Within DFT (r2SCAN), tetragonal Cr4Pt15Cu [P4/mmm, No. 123] is found to have a magnetic moment of 0.0 μB/atom. Within DFT (r2SCAN), monoclinic Hf3Pd2Si4 [C2/m, No. 12] is found to have a mean Bader charge on hafnium atoms of 1.60 e, a mean Bader charge on palladium atoms of -1.27 e and a mean Bader charge on silicon atoms of -0.57 e. monoclinic CsCoBr3 [C2/m, No. 12] was studied in hybrid DFT (HSE06), where its size of the largest magnetic moment inside any cobalt atomic sphere equals 2.58 μ_B. AlCrS3 [Cmc21] was studied in r²SCAN+rVV10, where its slope of E_g versus pressure equals -47.4 meV/GPa, its calculated volume deformation potential of the band gap a_V equals 1.79 eV, its calculated a_V (lowest direct gap) equals -0.14 eV, its d ln M/d ln V equals 0.16 and its bulk modulus B equals 37.7 GPa. Within r²SCAN+rVV10, triclinic CsSnS3 [P-1, No. 2] is found to have a m*_h (19° off [111]) of 2.2 m0, a m*_h (12° off [01−1]) of 5.1 m0 and a m*_h (11° off [1−1−1]) of 14 m0. Within DFT (r2SCAN), monoclinic Sr3Pa2ZrN6 [C2/m, No. 12] is found to have an occupation n_6d per Pa atom of 2.0, an occupied Pa 6d band centre relative to E_F of -4.19 eV, an occupation n_5f per Pa atom of 1.5, an occupied Pa 5f band centre relative to E_F of -2.83 eV, an occupation n_4d per Zr atom of 2.2 and an occupied Zr 4d band centre relative to E_F of -3.56 eV. Within hybrid DFT (HSE06), tetragonal HfZr2Au4Sn4 [I-42m, No. 121] is found to have a calculated smallest direct gap of 1.12 eV, a calculated band gap including spin-orbit coupling of 0.53 eV and a calculated smallest direct gap including spin–orbit coupling (SOC) of 1.04 eV. Within r²SCAN+rVV10, trigonal Ba3Pd6Sb2As [P-3m1, No. 164] is found to have an ε_2 at 0.5 eV excluding the intraband (Drude) term of 23, an ε_2 at 0.75 eV excluding the intraband (Drude) term of 18, an ε_2 at 1 eV excluding the intraband (Drude) term of 18, an ε_2 at 1.25 eV excluding the intraband (Drude) term of 15, an ε_2 at 1.5 eV excluding the intraband (Drude) term of 13 and an ε_2 at 2 eV excluding the intraband (Drude) term of 12. Within r²SCAN + SOC, triclinic bismuth oxide [P1, No. 1] is found to have a spin-splitting energy ΔE (VB) of 16 meV, a valence-band linear Rashba/Dresselhaus spin-splitting coefficient of 0.21 eV Å and a magnitude of the conduction-band spin splitting of 220 meV. Within DFT (r2SCAN), monoclinic Y4CNSe2 [P2/m, No. 10] is found to have an ε_2 at 3 eV excluding the intraband (Drude) term of 4.1 and an ε_2 at 5 eV excluding the intraband (Drude) term of 7.1. Within r²SCAN+rVV10, triclinic C4H9N4Sb [P-1, No. 2] is found to have a Pugh ratio (K/G) of 1.99, a longitudinal sound velocity v_L of 2.86 km s⁻¹, a transverse sound velocity of 1.57 km s⁻¹, an average elastic wave velocity v_m of 1.75 km s⁻¹, a Debye temperature of 240 K and a theoretical minimum κ_L of 0.71 W/m·K. Within r²SCAN+U, triclinic LaTi4(PO4)6 [P1, No. 1] is found to have an occupation n_3p per P atom of 1.0, an occupied P 3p band center relative to the valence band maximum of -7.86 eV, an occupation n_2p per O atom of 5.0 and an occupied O 2p band center relative to the valence band maximum of -5.56 eV. orthorhombic CaMgZn [Pnma, No. 62] was studied in DFT (r2SCAN), where its absorption cross section per unit volume of a small sphere in water from 400 to 700 nm equals 25 μm²/μm³ and its absorption cross section per unit volume of a small sphere in water from 700 to 1350 nm equals 3.2 μm²/μm³. RbPO3 [P21/c] was studied in r²SCAN shifted to the HSE06 gap, where its E_onset (direct absorption, α = 1/μm) equals 7.75 eV, its calculated optical absorption onset relative to E_g equals 0.61 eV, its E_onset (direct absorption, α = 10/μm) equals 8.98 eV, its α_dir(589 nm) equals 0.00 per μm and its ideal solar cell efficiency η (thickness L = 0.5 μm, direct absorption) equals 0.0 %. orthorhombic Zr2PtSi2 [Immm, No. 71] was studied in DFT (r2SCAN), where its bulk modulus B_0 equals 175 GPa. Within r²SCAN+rVV10, monoclinic BaCa2PbCl8 [P2/m, No. 10] is found to have a main component V_zz of the EFG tensor at Ba of 3.96 ×10²¹ V/m², an asymmetry parameter of the electric field gradient at Ba of 0.25, a magnitude of C_Q(Ba) of 22.6 MHz, a Ba NQR frequency ν_NQR (highest line) of 11.4 MHz, a main component V_zz of the EFG tensor at Ca of 1.66 ×10²¹ V/m² and an asymmetry parameter of the electric field gradient at Ca of 0.03. Within DFT (r2SCAN), tetragonal MnCoGe [P4/nmm, No. 129] is found to have an occupation n_3d per Mn atom of 5.6, an occupied Mn 3d band centre relative to E_F of -2.91 eV, an occupation n_3d per Co atom of 8.0, an occupied Co 3d band centre relative to E_F of -1.78 eV, an occupation n_4s per Ge atom of 1.5 and an occupied Ge 4s band centre relative to E_F of -9.35 eV. Mg2ZrPt5 [I4/mmm] was studied in DFT (r2SCAN), where its mean Bader charge on magnesium atoms equals 1.61 e, its mean Bader charge on zirconium atoms equals 1.95 e and its mean Bader charge on platinum atoms equals -1.04 e. tetragonal Ga6Al [P4/mmm, No. 123] was studied in DFT (r2SCAN), where its ρλ along the worst axis equals 9.28 ×10⁻¹⁶ Ω m². KCaPrBr6 [P-31c] was studied in r²SCAN+rVV10, where its distance between the nearest calcium and bromine atoms equals 2.88 angstrom, its distance between the nearest praseodymium and bromine atoms equals 2.92 angstrom and its distance between the nearest potassium and bromine atoms equals 3.25 angstrom. Within hybrid DFT (HSE06), SrTi2F11 [P-1] is found to have a size of the largest magnetic moment inside any fluorine atomic sphere of 0.48 μ_B. Within DFT (r2SCAN), tetragonal FeCo4 [I4/mmm, No. 139] is found to have a wavelength of the dip in reflectivity of 620 nm and a reflectance at the dip of 48 %. Within DFT (r2SCAN), tetragonal Sr2MgPt3Sb4 [P-4m2, No. 115] is found to have a Sr-4d N(E_F) per eV per Sr atom of 0.16, a Pt-5d N(E_F) per eV per Pt atom of 0.24, a Sb-5s N(E_F) per eV per Sb atom of 0.029 and a Sb-5p N(E_F) per eV per Sb atom of 0.29. Within DFT (r2SCAN), tetragonal BaSr4Tl5 [P4/mmm, No. 123] is found to have an occupation n_5p per Ba atom of 5.9, an occupied Ba 5p band center relative to the valence band maximum of -14.18 eV, an occupation n_6s per Tl atom of 1.7, an occupied Tl 6s band center relative to the valence band maximum of -6.30 eV, an occupation n_6p per Tl atom of 2.6 and an occupied Tl 6p band center relative to the valence band maximum of -1.08 eV. Within DFT (r2SCAN), cubic YNiPdSn [F-43m, No. 216] is found to have a wavelength of the dip in reflectivity of 400 nm and a reflectance at the dip of 29 %. monoclinic Sn2Nb2O7 [C2/m, No. 12] was studied in r²SCAN shifted to the HSE06 gap, where its calculated optical absorption onset relative to E_g equals 0.23 eV, its E_onset (direct absorption, α = 10/μm) equals 3.18 eV, its α_dir(589 nm) equals 0.00 per μm and its ideal solar cell efficiency η (thickness L = 0.5 μm, direct absorption) equals 7.0 %. Within r²SCAN+U, triclinic CuCoV4O12 [P1, No. 1] is found to have a stiffness coefficient c11 of 123 GPa, a stiffness coefficient c12 of 51.5 GPa, a stiffness coefficient c13 of 51.1 GPa, a stiffness coefficient c22 of 116 GPa, a stiffness coefficient c23 of 38.9 GPa and a stiffness coefficient c33 of 117 GPa. Within DFT (r2SCAN), Bi2ZnO5 [Pbca] is found to have an a-axis hole mass m_h,a of 3.3 m0, a m*_h,∥c of 7.2 m0 and a m*_h,b of 27 m0. tetragonal Sr2Mg4Au3In [P-4m2, No. 115] was studied in DFT (r2SCAN), where its reflectivity (450 nm) equals 67 %, its reflectivity (550 nm) equals 78 %, its reflectivity (633 nm) equals 79 % and its reflectivity (650 nm) equals 78 %. Within DFT (r2SCAN), tetragonal Hf2PdCu [P4/mmm, No. 123] is found to have a calculated bandgap energy of 0.0 eV. Within r²SCAN+U shifted to the HSE06 gap, Sr2MnO4 [I4/mmm] is found to have an ordinary refractive index at 589 nm of 2.40 and a real part of the refractive index for E ∥ c at 589 nm of 2.33. Ho3Pt2Ga9 [Immm] was studied in DFT (r2SCAN), where its lightness in the CIE L*a*b* color space equals 80, its CIELAB a* (+ red, − green) equals 1, its CIELAB b* (+ yellow, − blue) equals 0.00 and its C* (CIELAB color) equals 1.